Simulation summary

| Crystal | Space group | Case | Theory | Result |
|---|---|---|---|---|
| Ag2HgSnS4 | I-4 | (100) surface | r²SCAN+rVV10 | surface formation energy 0.49 J m⁻² |
| L10 iron palladium | - | (100) surface | r2SCAN meta-GGA | surface formation energy 1.94 J m⁻² |
| MoPd₂ | C2/m | - | r2SCAN meta-GGA | formation energy from the elements 0.01 eV atom⁻¹ |
| KPt₄Si₄ | I422 | (001) surface | r2SCAN meta-GGA | surface formation energy 0.64 J m⁻² |